Simulation summary

LDA run on MnP-type RhSb(001), film thickness 15.8 Å (remark: doubtful: it includes the strain energy of another functional's geometry) finished: γ_surf = 1.27 J m⁻²
N12-SX run on Cs2MgCl4(100) in I4/mmm, film thickness 5.1 Å (remark: doubtful: it includes the strain energy of another functional's geometry) finished: γ_surf = 0.15 J m⁻²
PBEsol run on Mg3Ge2(100) in P43212, film thickness 8.0 Å finished: γ_surf = 0.71 J m⁻²
HSE06 run on Mg2GeO4(001) in Fddd, film thickness 8.1 Å finished: γ_surf = 1.11 J m⁻²
MACE-MPA-0 (machine-learned potential) run on Zr3Ir2PdAl3(10-10) in P-62m, film thickness 6.2 Å finished: γ_surf = 1.89 J m⁻²
r²SCAN+SOC run on Si4CGe3(100) in I-42m, film thickness 10.5 Å (remark: doubtful: it includes the strain energy of another functional's geometry) finished: γ_surf = 1.53 J m⁻²
r2SCAN run on Pd5AuIn6 in P2/m, (001) surface, 14.0 Å film (remark: doubtful: it includes the strain energy of another functional's geometry) finished: γ_surf = 0.74 J m⁻²
HSE12 run on Hf2Rh6C(111) in Fm-3m, film thickness 13.7 Å (remark: doubtful: it includes the strain energy of another functional's geometry) finished: γ_surf = 2.56 J m⁻²
r2SCAN run on PuOF(100) in P4/nmm, film thickness 7.8 Å (remark: doubtful: it includes the strain energy of another functional's geometry) finished: γ_surf = 0.67 J m⁻²
PET-MAD-S 1.6 (machine-learned potential) run on HfNb2N in P4/nmm, (100) surface, 4.9 Å film finished: γ_surf = 2.68 J m⁻²
r²SCAN+SOC run on Ti5RhSb2(101) in I4/mcm, film thickness 11.5 Å (remark: doubtful: it includes the strain energy of another functional's geometry) finished: γ_surf = 1.61 J m⁻²
HSE06 run on Ti4CuAl3(11-20) in R3m, film thickness 5.7 Å (remark: doubtful: it includes the strain energy of another functional's geometry) finished: γ_surf = 1.55 J m⁻²
HSE12s run on V4Ru4Ir5(101) in I4/m, film thickness 10.5 Å (remark: doubtful: it includes the strain energy of another functional's geometry) finished: γ_surf = 3.27 J m⁻²
SevenNet-l3i5 (machine-learned potential) run on TiCoAl(10-10) in P63/mmc, film thickness 7.2 Å finished: γ_surf = 2.26 J m⁻²
CHGNet 0.3.0 (machine-learned potential) run on Hf2MnRh(110) in Fm-3m, film thickness 4.5 Å finished: γ_surf = 1.18 J m⁻²
rMS-RPBEl run on NaAgCdSe2(11-20) in P3m1, film thickness 8.7 Å (remark: doubtful: it includes the strain energy of another functional's geometry) finished: γ_surf = 0.20 J m⁻²
HSE06 run on LiNbO2 in R3m, (11-20) surface, 5.8 Å film finished: γ_surf = 2.33 J m⁻²
PET-OMat-S (machine-learned potential) run on MnFe4Ni5(110) in P4/m, film thickness 15.6 Å finished: γ_surf = 2.53 J m⁻²
PBEsol run on Nb2Cu(001) in P4/nmm, film thickness 9.0 Å finished: γ_surf = 3.13 J m⁻²
r2SCAN run on MgLa3Al2(110) in P4/mmm, film thickness 7.9 Å finished: γ_surf = 0.90 J m⁻²
PBEsol run on Ag5Cu(10-10) in P-3m1, film thickness 12.3 Å finished: γ_surf = 1.12 J m⁻²
PBEsol run on La2ZnVO6(11-20) in R-3, film thickness 11.1 Å finished: γ_surf = 0.97 J m⁻²
r²SCAN+D3(BJ) run on PtPd3Cu3 in R-3, (10-11) surface, 11.0 Å film (remark: doubtful: it includes the strain energy of another functional's geometry) finished: γ_surf = 2.35 J m⁻²
r2SCAN run on CuZn3Ga(100) in Cmcm, film thickness 8.6 Å finished: γ_surf = 0.90 J m⁻²
rigid-ion Morse (force field) run on SnGeO4(100) in Pmmm, film thickness 7.6 Å finished: γ_surf = 2.39 J m⁻²
r2SCAN run on Zr3Rh2AuAl3(10-10) in P-62m, film thickness 6.3 Å finished: γ_surf = 2.11 J m⁻²
r²SCAN+rVV10 run on La6Co2Pd in P-31m, (11-20) surface, 13.9 Å film finished: γ_surf = 0.95 J m⁻²
PBEsol run on HfNbCN(11-20) in P3m1, film thickness 4.7 Å finished: γ_surf = 3.21 J m⁻²
HSE06 run on WRh2(001) in I41/amd, film thickness 17.2 Å (remark: doubtful: it includes the strain energy of another functional's geometry) finished: γ_surf = 3.46 J m⁻²
SCAN+rVV10 run on RbScO2(110) in I-42d, film thickness 10.5 Å (remark: doubtful: it includes the strain energy of another functional's geometry) finished: γ_surf = 1.14 J m⁻²
HISS run on Mg2RhNiSb2(010) in Ibam, film thickness 6.2 Å (remark: doubtful: it includes the strain energy of another functional's geometry) finished: γ_surf = 0.69 J m⁻²
r2SCAN run on PdCuAsO in P4/nmm, (100) surface, 3.9 Å film finished: γ_surf = 0.61 J m⁻²